At the G0W0@ωB97X-D3(BJ)//ωB97X-D3(BJ) level, gaseous WHCl (name: chlorohydridotungsten) (remark: not checked against measurements) shows a binding energy of occupied level 7 counted down from the HOMO, degenerate levels counted once of 12.4 eV, a binding energy of occupied level 8 counted down from the HOMO, degenerate levels counted once of 13.1 eV, a binding energy of occupied level 9 counted down from the HOMO, degenerate levels counted once of 13.4 eV and a binding energy of occupied level 10 counted down from the HOMO, degenerate levels counted once of 24.4 eV.